{"formula": "NbTi3O8", "sg": "P2/m", "xc": "DFT (PBEsol)", "V/N [Å³/atom]": 11}
{"formula": "Nb2WMoS8", "sg": "P-6m2", "case": "uniaxial [11-20] strain of +0.5%", "xc": "rev-vdW-DF2", "strain energy per atom [meV/atom]": 0.186, "axial stress under uniaxial loading (tensile positive) [GPa]": 0.898}
{"formula": "ScIn2Al3N6", "sg": "P31m", "xc": "hybrid DFT (HSE06)", "computed smallest valence-to-conduction band gap at the same k-point [eV]": 3.485}
{"formula": "Sr2BiTaO6", "sg": "I4/m", "xc": "DFT-LDA", "computed VBM–CBM gap [eV]": 2.5}
{"formula": "Bi2RuAlO6", "sg": "I4/m", "xc": "MACE-MPA-0 (machine-learned potential)", "ΔE_f [eV atom⁻¹]": -1.6}
{"formula": "InGa2AlO6", "sg": "R3", "case": "+1% biaxial strain in the (0001) plane, other dimensions held", "xc": "HSE06@PBE", "computed VBM–CBM gap [eV]": 3.8}
{"formula": "MoNbTe4", "sg": "P-6m2", "xc": "rev-vdW-DF2", "V/N [Å³/atom]": 26}
{"formula": "InSi2N", "sg": "P63/mmc", "xc": "DFT (PBE)", "V/N [Å³/atom]": 15}
{"formula": "BaV2B2O7", "sg": "Cmcm", "xc": "PBE+U", "maximum atom-resolved spin moment [μ_B]": 1.850}
{"formula": "CuAu-ordered InGaSb2", "xc": "CHGNet 0.3.0 (machine-learned potential)", "remark": "without LO-TO splitting", "highest optical phonon frequency at Γ [1/cm]": 135}
{"formula": "Hf2Zr2TiSe10", "sg": "R-3m", "xc": "SevenNet-l3i5 (machine-learned potential)", "remark": "doubtful: it relaxed to a cell whose proportions differ from the given one's by over 8%", "V/N [Å³/atom]": 22}
{"formula": "AgInB2C2", "sg": "P-3m1", "xc": "DFT (PBEsol)", "ΔE_f [eV atom⁻¹]": 0.4}
{"formula": "Ge3Si3N8", "sg": "C2", "case": "(100) in-plane biaxial strain of +1.5%", "xc": "DFT (PBEsol)", "longest Ge–X distance (X = first-shell neighbor) [Å]": 1.872, "relative change in the (100) interplanar spacing [%]": -1.705}
{"formula": "Na2AgMnF6", "sg": "Fm-3m", "xc": "DFT (PBEsol)", "computed VBM–CBM gap [eV]": 0.0}
{"formula": "TaMoGeSi3", "sg": "P4mm", "xc": "PET-OMat-S (machine-learned potential)", "Voigt–Reuss–Hill shear modulus [GPa]": 135.9, "Hill-averaged Young's modulus [GPa]": 324.9, "elastic stiffness coefficient c11 [GPa]": 290.2, "elastic stiffness coefficient c12 [GPa]": 145.9, "elastic stiffness coefficient c13 [GPa]": 84.06, "elastic stiffness coefficient c33 [GPa]": 393.5}
{"formula": "Si5CGe4", "sg": "Imm2", "case": "(001) in-plane biaxial strain of +0.5%", "xc": "MACE-MPA-0 (machine-learned potential)", "remark": "without LO-TO splitting", "highest optical phonon frequency at Γ [1/cm]": 512}